Computed values

[GGA-PBEsol] LuIn₂Ga₂N₅ (space group Imm2): formation energy from the elements = -0.48 eV atom⁻¹
[rVV10] LaFe₂Si (space group R3̄m): net magnetization = 0.63 Bohr magnetons per atom
[GGA-PBEsol] MgPb₂ZnSe₄ (space group P4̄2m), same cell size and shape as MgCd₂ZnSe₄: calculated band gap = 0.00 eV
[SCAN] BaCd₂Sb₂ (space group Fmmm): electronic DOS in a window of about ±0.4 eV centered on the Fermi energy = 0.090 states/eV per atom